Simulation summary

Within hybrid DFT (HSE06), the neutral B_i defect in Au3Bi5Sb (space group #157) (periodic cell with 27 atoms) is found to have a density of electronic states g(E) within roughly 0.4 eV on either side of the Fermi level of 0.403 states/eV per atom. Within r²SCAN+D3(BJ), Ca2Cu3Ga (space group #194) is found to have a density of electronic states g(E) within roughly 0.4 eV on either side of the Fermi level of 0.425 states/eV per atom. The neutral Va_Sc defect in ScAl2Si (space group #119) (periodic cell with 36 atoms) was studied in DFT (r2SCAN), where its density of electronic states g(E) within roughly 0.4 eV on either side of the Fermi level equals 0.345 states/eV per atom. Se substituting for Te (site 3 of 6) in Sc2Ge3Te6 (space group Cm) (1 in 18) was studied in DFT (r2SCAN), where its density of electronic states g(E) within roughly 0.4 eV on either side of the Fermi level equals 0.201 states/eV per atom. Bi substituting for Nb (site 1 of 2) in TaNb3N4 (space group Imm2) (8.33% Bi) was studied in DFT-PBEsol, where its density of electronic states g(E) within roughly 0.4 eV on either side of the Fermi level equals 0.157 states/eV per atom. Ti2Rh (space group I4/mmm) was studied in SG4, where its density of electronic states g(E) within roughly 0.4 eV on either side of the Fermi level equals 0.628 states/eV per atom. Hf3Nb4C2N5 (space group P1) was studied in hybrid DFT (HSE06), where its density of electronic states g(E) within roughly 0.4 eV on either side of the Fermi level equals 0.272 states/eV per atom. Within DFT (r2SCAN), the Ga_Ge defect in LaMnGe (space group #129) (substituted fraction x = 1/8) is found to have a density of electronic states g(E) within roughly 0.4 eV on either side of the Fermi level of 0.590 states/eV per atom, a near-EF spin polarization of -34.07 %, a total magnetization of the cell of 30.88 μ_B and a maximum atom-resolved spin moment of 4.038 μ_B. Within mTASK, C substituting for N (site 4 of 7) in Hf4Zr2TiN7 (space group R3m) (14.3% C) is found to have a density of electronic states g(E) within roughly 0.4 eV on either side of the Fermi level of 0.276 states/eV per atom. La3Pd4 (space group #11) was studied in r²SCAN+rVV10, where its density of electronic states g(E) within roughly 0.4 eV on either side of the Fermi level equals 0.592 states/eV per atom. Within DFT (r2SCAN), the Mo_Cr defect in CrRhAs (space group #157) (substituted fraction x = 1/9) (remark: not the ground state) is found to have a density of electronic states g(E) within roughly 0.4 eV on either side of the Fermi level of 0.561 states/eV per atom, a near-EF spin polarization of 24.92 %, a total magnetization of the cell of 29.85 μ_B and a maximum atom-resolved spin moment of 3.659 μ_B. Within DFT (r2SCAN), Ga substituting for Si in Hf2CSi (space group P63/mmc) (1 in 8) is found to have a density of electronic states g(E) within roughly 0.4 eV on either side of the Fermi level of 0.327 states/eV per atom.